First-principles data

[ωB97X-V] transition structure for the gas-phase addition of MoOCl4 to the CH2SiH2CH2SiH2 ring to form MoO(CH2SiH2CH2SiH2Cl)Cl3, singlet path; second reactant: a molecular model of a carbosilane ring of two Si; surface modeled: a low-k organosilicate: Si-Cl distance (forming bond) = 2.56 Å, Mayer's bond order for the nascent silicon-chlorine bond = 0.42
[CCSD(T)//PBE0-D3(BJ)] the gas-phase reaction HiPr-amd → CH3CH(CH3)NHC(CH3)N + CH3CHCH3, HiPr-amd: N,N'-diisopropylacetamidine (remark: not checked against measurements): heat of reaction, ΔH, at 298 K = 323.8 kJ/mol
[rev-vdW-DF2//r2SCAN+rVV10] dehydrated surface of amorphous SiO2 bearing strained, exposed Si centers and 1.4 free OH groups per square nanometer, reaction Ge2H6 → GeH2(GeH3)* + H* (opening one of the surface's Si-O bonds), 1.45 nm² cell (remark: not checked against measurements; one patch of a glass that a learned potential made; the slab has a lower form): ΔE_rxn (separated reactants → adsorbed products) = -0.95 eV
[r2SCAN+rVV10] aminated monoclinic HfO2(001), with 3.8 bridging NH2 and 3.8 bridging OH per nm², etch step HF(g) → F (on 1 Hf) + H (on 1 O) (HF splitting its H-F bond, starting over Hf and O), 1.06 nm² cell (remark: not checked against measurements; the surface is metastable, as it has a lower form): E(product) − E(separated reactants) = -1.34 eV, energy of the lowest-lying product found for the same dissociation relative to the separated reactants (connectivity may differ from that written) = -1.52 eV
[ωB97M-V//ωB97X-D3(BJ)] gaseous NiCl2(AsH3), name: (arsine)dichloronickel: anion relaxation energy (E_relaxed − E_neutral geometry) = -0.18 eV
[LAK on r2SCAN geometries] amorphous In-Ga-Zn oxide (In:Ga:Zn = 2:3:1), O atom (bonded to 2 In, 1 Ga and 1 Zn; to 1 In, 1 Ga and 1 Zn without the defect; 3.63 Å from the defect) at an O vacancy holding one H (charge +1; as H on metal; the missing O was bonded to 1 In, 2 Ga and 1 Zn; nearest metals Ga at 2.0 Å, Ga at 2.2 Å, Zn at 2.2 Å, In at 2.6 Å and Ga at 2.9 Å) (remark: such values missed their lab check; a learned potential made the glass; includes a lasting rearrangement of the glass): ¹⁷O quadrupolar coupling constant C_Q = 3.54 MHz
[rev-vdW-DF2] pristine Ag(111), ordered monolayer of the carboxylic acid C13H26O2 (R-COOH → RCOO* + ½ H2, R = dodecyl) (remark: not checked against measurements; a small difference, which magnifies errors): incremental reaction energy per added molecule (3.97 → 4.63 nm⁻², negative if exothermic) = -0.9 eV, incremental reaction energy per added molecule (4.63 → 5.56 nm⁻², negative if exothermic) = -1.6 eV
[rev-vdW-DF2] elementary step H2O* + Cl* → HCl* + OH* on C49-phase TiSi2(021) with Si termination (axis order a < c < b): length of the breaking O-H bond in the transition state = 1.27 Å, transition-state H–Cl distance for the bond being formed = 1.54 Å, transition-state imaginary-mode wavenumber with immobile slab atoms, sign dropped = 543 cm-1, net Bader charge on the adsorbate in the activated complex = -0.77 e, ZPE correction to the forward barrier = -0.14 eV
[HSE06 hybrid DFT] wurtzite AlN with 4.17% Ca on the cation sublattice and 4.17% O on the anion sublattice, stress-free, one quasi-random Al46Ca2N46O2 cell, single domain (remark: the same calculation in r2SCAN+rVV10 missed its lab check): piezoelectric coefficient d33 = 6.4 pm/V, piezoelectric coefficient d31 = -2.6 pm/V, piezoelectric coefficient d15 = -3.0 pm/V, clamped-film piezoelectric coefficient d33,f along c = 4.69 pm/V
[r2SCAN+rVV10] (2×1) Si(100) with one fluorine atom chemisorbed on each atom of the surface dimers, etch step (*O)(*Si)(*SiF)SiF + HF(g) → (*O)(*Si)SiF2 + *SiHF (HF breaking the Si-Si dimer bond; O inserted in one of its back bonds), 1.18 nm² cell: zero-point energy correction to the barrier relative to the adsorbed reactant = -0.07 eV, zero-point energy correction to the TS energy with respect to the isolated reactants = -0.03 eV, ΔE_ZPE of adsorption into the pre-reaction state = 0.04 eV, ZPE(product) − ZPE(separated reactants) = 0.05 eV
[transition-state theory on rev-vdW-DF2//r2SCAN+rVV10] TiN(100) (clean surface), bis(ethylcyclopentadienyl)ruthenium adsorbed on a full inhibitor layer of aniline (bound by aniline → C6H6N* + ½ H2; 4.5 per nm²), less one molecule per cell,, 1.78 nm² cell, gas at 10 Pa (remark: not checked against measurements; its electronic state is in doubt; with estimated vibrations): log10 θeq of the intact molecule at 250 °C, neglecting reactions = -8.0
[HSE06-D3//r2SCAN+rVV10] SiH4/4H-SiC(11-20) (bare), coverage 0.93 per nm², reacted: split into SiH3 (on C) and H (on Si), 1 Si-H bond opened (remark: the same calculation in r2SCAN+rVV10 missed its lab check; other products may be lower): E_ads for reactive adsorption from the gas phase (negative if exothermic) = -3.19 eV
[LC-ωPBE-D3(BJ)/SMD//B3LYP-D4] the aqueous cleavage of the Ge-Si bond of GeH-Si at a corner of a ten-atom cage cut from silicon and capped with H, as on a (111) face, with Si elsewhere (a cluster model of SiGe) by HF2⁻, 3 further explicit waters, etchant at 1 mol/L, direct path with no adduct (remark: this method missed its lab check; the change with temperature is unreliable; ωB97M-V's barriers for Ge and SiGe are far above those from measured etch rates): common logarithm of the transition-state theory (TST) rate per bond per second in 1 molar etchant at 80 °C = -16.4
[collision theory for hard spheres 5 Å across] gas-phase oxidative addition RhCp + SiH2Cl2 → RhH(SiHCl2)Cp (remark: not checked against measurements; no saddle was found, and the real rate may be far lower; needs a change of spin, so may be far slower; may be far slower at low pressure): base-10 logarithm of an upper bound to the singlet-path bimolecular rate constant in cm³ molecule⁻¹ s⁻¹ at 100 °C in the high-pressure limit = -9.6, base-10 logarithm of an upper bound to the singlet-path bimolecular rate constant in cm³ molecule⁻¹ s⁻¹ at 200 °C in the high-pressure limit = -9.5, base-10 logarithm of an upper bound to the singlet-path bimolecular rate constant in cm³ molecule⁻¹ s⁻¹ at 300 °C in the high-pressure limit = -9.5, base-10 logarithm of an upper bound to the singlet-path bimolecular rate constant in cm³ molecule⁻¹ s⁻¹ at 400 °C in the high-pressure limit = -9.4
[r2SCAN meta-GGA] amorphous InGaZnO4, O atom (bonded to 1 In, 1 Ga and 2 Zn; 2.86 Å from the defect) at interstitial H (charge -1; as a hydroxyl; nearest metals Ga at 2.5 Å, In at 2.6 Å, Zn at 2.8 Å, Zn at 2.9 Å and In at 3.1 Å) (remark: such values missed their lab check; a learned potential made the glass; it may ionize in a larger cell; metals trap two of the electrons, and in HSE06 such forms are almost never as stable as charge +1): ¹⁷O quadrupolar coupling constant C_Q = -1.56 MHz, EFG asymmetry parameter η = 0.10
[PBEsol (partly with r2SCAN force constants) + T-matrix and Boltzmann transport] zinc-blende aluminium phosphide, W substitutional on Al, charge +1, 2 unpaired electrons, no free-carrier scattering (remark: the same calculation in r2SCAN missed its lab check on dopants that give free carriers; the defect's scattering is probably a little low; leaves out scattering by the defect's spin or reorientation): kL (300 K, defect conc. 1e17 cm⁻³) = 81.7 W/(m K), κ_lat(300 K) at a defect concentration of 1×10¹⁸ cm⁻³ = 76.0 W/(m K), phonon thermal conductivity at 300 K and a defect density of 1 × 10¹⁹ cm⁻³ = 58.7 W/(m K), lattice thermal conductivity κL (300 K, 1e20 defects/cm³) = 30.5 W/(m K), phonon thermal conductivity at 300 K and a defect density of 1 × 10²¹ cm⁻³ = 9.26 W/(m K)
[HSE06 hybrid DFT] carbon (C) (#227), Ge-vacancy complex, net spin 1 μB at charge +1 and 2 μB at charge 0: ΔQ (+1/0) = 0.20 amu^½ Å, maximum displacement of any atom between the q = +1 and q = 0 geometries = 0.02 Å
[r2SCAN-D4//ωB97X-D3(BJ)] the gas-phase dissociative electron attachment e⁻ + SiH2(NH2) → SiH2⁻ + NH2 (remark: not checked against measurements): thermochemical threshold Eth(0 K) = 2.26 eV
[r2SCAN with semicore states] amorphous multicomponent oxide with In, Ga and Zn cations in a mole ratio of 2:1:1, O atom (bonded to 1 In and 2 Ga at 1.89 to 2.06 Å), defect-free, quenched sample 5 (remark: such values missed their lab check; a learned potential made the glass): ¹⁷O quadrupolar coupling constant C_Q = 4.86 MHz
[r2SCAN+rVV10//rev-vdW-DF2] AlH(N(CH3)2)2 adsorbed on Al-terminated RuAl(100) (remark: the same calculation in rev-vdW-DF2 missed its lab check): adsorption energy ΔE_ads (exothermic negative) = -3.60 eV, formation energy relative to Al(s), CH4(g), NH3(g) and H2(g) = 0.62 eV
[PBE0-D3(BJ)//ωB97X-D3(BJ)] electron-impact ion-pair formation from gas-phase PH(CF3) producing PH⁻ and CF3⁺ (remark: not checked against measurements): thermochemical threshold Eth(0 K) = 10.88 eV
[optB88-vdW//r2SCAN+rVV10] amorphous Si3N4 film surface with NH2 and NH site densities of 4.3 and 4.3 nm⁻², respectively, reaction BuNH2 → C4H11N* (in which the surface's N-Si bond parts; BuNH2 = butylamine), 1.16 nm² cell (remark: not checked against measurements; its edge-sharing tetrahedra may be unusually reactive; one patch of a glass that a learned potential made; other bonds change too; the slab has a lower form): ΔE_rxn (separated reactants → adsorbed products, surface annealed) = -1.52 eV
[RPBE on r2SCAN+rVV10 geometries] single In atom on free-standing monolayer 1H-WSe2 with a V_WSe3 vacancy complex (one W and three neighbouring Se, cut from the upper face) (remark: the same calculation in r2SCAN+rVV10 missed its lab check): binding strength at the deepest site, measured from the isolated atom (positive if bound) = 1.69 eV, transition-state energy relative to the isolated atom, for passage through the sheet = -1.08 eV, relative energy of the deepest site (zero: adatom on pristine sheet) = -1.59 eV, transition-state energy of through-layer migration, adatom on the pristine layer as reference = -0.98 eV
[CCSD(T)//ωB97X-D3(BJ)] the gas-phase dissociative ionization e⁻ + LaBr2(NH2) → LaBr2 + NH2⁺ + 2 e⁻ (remark: not checked against measurements): thermochemical threshold Eth(0 K) = 15.40 eV